Computed values

| Crystal | System | Method | Remark | Result |
|---|---|---|---|---|
| a-InGaZnO4 obtained at a quenching rate of 270 K ps⁻¹ | O atom (bonded to 1 In and 3 Zn; 2.84 Å from the defect) at an O vacancy holding one H (charge +1; as H on metal; the missing O was bonded to 1 In, 1 Ga and 2 Zn; nearest metals Zn at 1.6 Å, In at 2.2 Å, Zn at 2.6 Å, Ga at 3.1 Å and In at 3.4 Å) | HSE06 on r²SCAN geometries | such values missed their lab check; a learned potential made the glass; includes a lasting rearrangement of the glass | C_Q (e²qQ/h) of ¹⁷O 2.38 MHz |
| amorphous 2:2:1 indium-gallium-zinc oxide | O atom (bonded to 3 In and 1 Ga; 3.63 Å from the defect) at interstitial H (charge -1; as a hydroxyl; nearest metals Zn at 2.5 Å, In at 2.7 Å, In at 2.8 Å, Ga at 2.9 Å and Zn at 2.9 Å) | LAK on r²SCAN geometries | such values missed their lab check; a learned potential made the glass; it may ionize in a larger cell; metals trap two of the electrons, and in HSE06 such forms are almost never as stable as charge +1; includes a lasting rearrangement of the glass | C_Q (e²qQ/h) of ¹⁷O -2.67 MHz |
| amorphous 2:1:2 indium-gallium-zinc oxide | O atom (bonded to 2 In and 2 Ga; to 1 In and 2 Ga without the defect; 3.27 Å from the defect) at interstitial H (charge -1; as a hydroxyl; nearest metals Zn at 2.3 Å, Ga at 2.5 Å, Ga at 2.5 Å, Zn at 2.6 Å and Zn at 2.8 Å) | LAK on r²SCAN geometries | such values missed their lab check; a learned potential made the glass; metals trap two of the electrons, and in HSE06 such forms are almost never as stable as charge +1 | C_Q (e²qQ/h) of ¹⁷O 4.24 MHz |
| amorphous indium zinc oxide with an atomic In:Zn ratio of 1:3 | O atom (bonded to 4 Zn at 1.89 to 2.02 Å), defect-free, melt-quenched sample 3 | r²SCAN with semicore states | such values missed their lab check; a learned potential made the glass | C_Q (e²qQ/h) of ¹⁷O 1.94 MHz |
| amorphous In-Ga-Zn oxide (In:Ga:Zn = 1:1:4) | O atom (bonded to 4 Zn; 3.21 Å from the defect) at an O vacancy holding two H (charge 0; as two H on metals; the missing O was bonded to 1 Ga and 2 Zn; nearest metals Zn at 1.8 Å, Zn at 1.9 Å, Ga at 2.4 Å, Zn at 3.3 Å and Ga at 3.3 Å) | HSE06 on r²SCAN geometries | such values missed their lab check; a learned potential made the glass | C_Q (e²qQ/h) of ¹⁷O 3.92 MHz |
| amorphous 1:4:1 indium-gallium-zinc oxide | O atom (bonded to 2 Ga and 1 Zn at 1.84 to 1.99 Å), defect-free, melt-quenched sample 2 | HSE06 on r²SCAN geometries | such values missed their lab check; a learned potential made the glass | C_Q (e²qQ/h) of ¹⁷O 5.77 MHz |
| amorphous indium zinc oxide with an atomic In:Zn ratio of 1:1 | O atom (bonded to 2 In and 3 Zn; 3.38 Å from the defect) at an O vacancy (charge 0; the missing O was bonded to 2 In and 1 Zn; nearest metals Zn at 1.7 Å, In at 1.7 Å, In at 2.1 Å, In at 3.2 Å and In at 3.4 Å) | HSE06 on r²SCAN geometries | such values missed their lab check; a learned potential made the glass; the sign means little, as η is near 1 | C_Q (e²qQ/h) of ¹⁷O 1.86 MHz |
| amorphous 2:1:1 indium-gallium-zinc oxide | O atom (bonded to 2 In and 1 Zn; to 3 In and 1 Zn without the defect; 2.18 Å from the defect) at interstitial H (charge +1; as a hydroxyl; nearest metals Zn at 2.5 Å, In at 2.7 Å, In at 2.8 Å, In at 3.2 Å and In at 3.2 Å) | LAK on r²SCAN geometries | such values missed their lab check; a learned potential made the glass | C_Q (e²qQ/h) of ¹⁷O 2.44 MHz |
| amorphous 1:3:2 indium-gallium-zinc oxide | O atom (bonded to 1 In and 2 Ga; 1.54 Å from the defect) at interstitial H (charge +1; as a hydroxyl; nearest metals Zn at 2.5 Å, In at 2.5 Å, Ga at 2.5 Å, Zn at 2.6 Å and In at 2.7 Å) | HSE06 on r²SCAN geometries | such values missed their lab check; a learned potential made the glass | C_Q (e²qQ/h) of ¹⁷O 3.59 MHz |
| amorphous 3:1:2 indium-gallium-zinc oxide | O atom (bonded to 1 In, 1 Ga and 1 Zn at 1.83 to 2.10 Å), defect-free, melt-quenched sample 1 | HSE06 on r²SCAN geometries | such values missed their lab check; a learned potential made the glass | C_Q (e²qQ/h) of ¹⁷O 5.77 MHz |
| amorphous indium zinc oxide with an atomic In:Zn ratio of 2:1 | O atom (bonded to 3 In at 2.09 to 2.13 Å), defect-free, melt-quenched sample 1 | r²SCAN | such values missed their lab check; a learned potential made the glass | C_Q (e²qQ/h) of ¹⁷O 3.68 MHz; quadrupolar asymmetry parameter ηQ 0.18 |
| amorphous In-Ga-Zn oxide (In:Ga:Zn = 1:3:6) | O atom (bonded to 1 In and 2 Zn; 3.89 Å from the defect) at an O vacancy holding one H (charge -1; as H on metal; the missing O was bonded to 1 Ga and 3 Zn; nearest metals Ga at 1.7 Å, Zn at 2.0 Å, Zn at 2.7 Å, Zn at 3.1 Å and Zn at 3.2 Å) | LAK on r²SCAN geometries | such values missed their lab check; a learned potential made the glass; it may ionize in a larger cell; metals trap two of the electrons, and in HSE06 such forms are almost never as stable as charge +1 | C_Q (e²qQ/h) of ¹⁷O 4.26 MHz |
| non-crystalline Ga2O3 | O atom (bonded to 3 Ga; 2.41 Å from the defect) at interstitial H (charge -1; as H on metal; nearest metals Ga at 1.6 Å, Ga at 2.3 Å, Ga at 2.6 Å, Ga at 2.7 Å and Ga at 3.1 Å) | r²SCAN | such values missed their lab check; a learned potential made the glass; usually not the lowest form at this charge; includes a lasting rearrangement of the glass | C_Q (e²qQ/h) of ¹⁷O 6.38 MHz; quadrupolar asymmetry parameter ηQ 0.20 |
| amorphous indium zinc oxide with an atomic In:Zn ratio of 1:5 | O atom (bonded to 4 Zn at 1.91 to 2.05 Å), defect-free, melt-quenched sample 2 | r²SCAN with semicore states | such values missed their lab check; a learned potential made the glass; the sign means little, as η is near 1 | C_Q (e²qQ/h) of ¹⁷O 2.01 MHz |
| amorphous gallium zinc oxide with an atomic Ga:Zn ratio of 5:1 | O atom (bonded to 2 Ga and 1 Zn; 3.50 Å from the defect) at interstitial H (charge +1; as a hydroxyl; nearest metals Ga at 2.5 Å, Zn at 2.6 Å, Ga at 2.8 Å, Ga at 3.4 Å and Zn at 3.5 Å) | r²SCAN | such values missed their lab check; a learned potential made the glass; includes a lasting rearrangement of the glass | C_Q (e²qQ/h) of ¹⁷O -4.89 MHz; quadrupolar asymmetry parameter ηQ 0.79 |
| amorphous In-Ga oxide (In:Ga = 1:1) | O atom (bonded to 3 In and 1 Ga; 2.54 Å from the defect) at interstitial H (charge -1; as a hydroxyl; nearest metals In at 2.6 Å, In at 2.7 Å, Ga at 2.8 Å, In at 2.8 Å and In at 3.0 Å) | LAK on r²SCAN geometries | such values missed their lab check; a learned potential made the glass; the structure isn't a minimum in HSE06; metals trap two of the electrons, and in HSE06 such forms are almost never as stable as charge +1; includes a lasting rearrangement of the glass | C_Q (e²qQ/h) of ¹⁷O -2.03 MHz |
| amorphous indium zinc oxide with an atomic In:Zn ratio of 1:2 | O atom (bonded to 3 In and 2 Zn; to 2 In and 2 Zn without the defect; 3.06 Å from the defect) at an O vacancy (charge 0; the missing O was bonded to 2 In and 3 Zn; nearest metals Zn at 2.0 Å, In at 2.0 Å, Zn at 2.1 Å, In at 2.2 Å and Zn at 2.5 Å) | r²SCAN | such values missed their lab check; a learned potential made the glass; it may ionize in a larger cell | C_Q (e²qQ/h) of ¹⁷O 2.25 MHz; quadrupolar asymmetry parameter ηQ 0.35 |
| amorphous In-Ga-Zn oxide (In:Ga:Zn = 1:1:2) | O atom (bonded to 1 In, 1 Ga and 2 Zn; 2.90 Å from the defect) at an O vacancy holding one H (charge -1; as H on metal; the missing O was bonded to 1 Ga and 2 Zn; nearest metals Ga at 1.8 Å, Zn at 2.0 Å, Zn at 2.6 Å, Zn at 3.2 Å and Zn at 3.7 Å) | HSE06 on r²SCAN geometries | such values missed their lab check; a learned potential made the glass; it may ionize in a larger cell; metals trap two of the electrons, and in HSE06 such forms are almost never as stable as charge +1; includes a lasting rearrangement of the glass | C_Q (e²qQ/h) of ¹⁷O 2.37 MHz |
| amorphous In-Ga-Zn oxide (In:Ga:Zn = 4:2:3) | O atom (bonded to 1 In and 3 Zn at 1.99 to 2.11 Å), defect-free, quenched sample 6 | r²SCAN with semicore states | such values missed their lab check; a learned potential made the glass | C_Q (e²qQ/h) of ¹⁷O 1.65 MHz |
| amorphous indium zinc oxide with an atomic In:Zn ratio of 5:1 | O atom (bonded to 4 In; 2.66 Å from the defect) at interstitial H (charge -1; as a hydroxyl; nearest metals In at 2.5 Å, In at 2.6 Å, In at 2.6 Å, In at 2.7 Å and In at 3.0 Å) | LAK on r²SCAN geometries | such values missed their lab check; a learned potential made the glass; it may ionize in a larger cell; metals trap two of the electrons, and in HSE06 such forms are almost never as stable as charge +1; includes a lasting rearrangement of the glass | C_Q (e²qQ/h) of ¹⁷O -2.39 MHz |
| amorphous Ga-Zn oxide (Ga:Zn = 1:2) | O atom (bonded to 2 Ga and 1 Zn; 3.38 Å from the defect) at an O vacancy holding one H (charge +1; as H on metal; the missing O was bonded to 4 Zn; nearest metals Zn at 1.8 Å, Zn at 2.0 Å, Zn at 2.5 Å, Zn at 3.0 Å and Ga at 3.0 Å) | HSE06 on r²SCAN geometries | such values missed their lab check; a learned potential made the glass | C_Q (e²qQ/h) of ¹⁷O 5.17 MHz |
| amorphous 5:1:6 indium-gallium-zinc oxide | O atom (bonded to 2 In and 1 Zn; 3.00 Å from the defect) at interstitial H (charge +1; as a hydroxyl; nearest metals Zn at 2.6 Å, In at 2.7 Å, In at 2.7 Å, In at 2.9 Å and Zn at 2.9 Å) | r²SCAN | such values missed their lab check; a learned potential made the glass | C_Q (e²qQ/h) of ¹⁷O 4.05 MHz; quadrupolar asymmetry parameter ηQ 0.73 |
| amorphous gallium zinc oxide with an atomic Ga:Zn ratio of 2:1 | O atom (bonded to 3 Ga; 2.77 Å from the defect) at an O vacancy holding one H (charge -1; as H on metal; the missing O was bonded to 2 Ga and 1 Zn; nearest metals Ga at 1.3 Å, Ga at 2.0 Å, Zn at 2.1 Å, Ga at 3.1 Å and Ga at 3.3 Å) | LAK on r²SCAN geometries | such values missed their lab check; a learned potential made the glass; metals trap two of the electrons, and in HSE06 such forms are almost never as stable as charge +1 | C_Q (e²qQ/h) of ¹⁷O 5.79 MHz |
| amorphous 2:1:3 indium-gallium-zinc oxide | O atom (bonded to 1 In, 1 Ga and 1 Zn; 3.28 Å from the defect) at an O vacancy holding one H (charge +1; as H on metal; the missing O was bonded to 1 In and 2 Zn; nearest metals Zn at 2.0 Å, Zn at 2.2 Å, In at 2.5 Å, Zn at 3.0 Å and In at 3.1 Å) | r²SCAN | such values missed their lab check; a learned potential made the glass | C_Q (e²qQ/h) of ¹⁷O 4.62 MHz; quadrupolar asymmetry parameter ηQ 0.80 |